## θ-Al2O3 (space group C2/m), N on O's site next to Si on Al's site, in its lowest form at each charge
r²SCAN results
remark: the pair may not be bound; not checked against measurements
lowest principal value of the force dipole tensor at defect charge q = +2, Fermi level at the top of the valence band (positive when it dilates the crystal): -11.4 eV
P2 (principal elastic dipole components ordered P1 ≤ P2 ≤ P3, positive = expansive), q = +2, EF = E_VBM: 5.8 eV
largest principal value of the elastic dipole tensor in charge state +2 with the Fermi level at the VBM (positive for lattice expansion): 10.3 eV

## diamond cubic Si, F_i-Au_Si pair, energetically preferred configuration in each charge state
HSE results
remark: the spin is unsure
lowest eigenvalue of the elastic dipole tensor in charge state 0 (positive for lattice expansion): 5.5 eV
intermediate eigenvalue of the elastic dipole tensor in charge state 0 (positive for lattice expansion): 5.6 eV
maximum eigenvalue of the elastic dipole tensor Pij for q = 0 (positive = expansive): 19.1 eV

## 4H-CSi, Be_Si-B_Si pair, energetically preferred configuration in each charge state
HSE results
remark: not checked against measurements
lowest principal value of the force dipole tensor at defect charge q = -1, Fermi level at the top of the valence band (positive when it dilates the crystal): -13.8 eV
P2 (principal elastic dipole components ordered P1 ≤ P2 ≤ P3, positive = expansive), q = -1, EF = E_VBM: -8.1 eV
largest principal value of the elastic dipole tensor in charge state -1 with the Fermi level at the VBM (positive for lattice expansion): -3.2 eV

## monoclinic HfO2 (space group P21/c), Nb on Hf's site next to Y on Hf's site, in its lowest form at each charge
DD-r2SCAN results
remark: not checked against measurements
lowest eigenvalue of the elastic dipole tensor in charge state 0 (positive for lattice expansion): 2.0 eV
intermediate eigenvalue of the elastic dipole tensor in charge state 0 (positive for lattice expansion): 3.9 eV
maximum eigenvalue of the elastic dipole tensor Pij for q = 0 (positive = expansive): 7.3 eV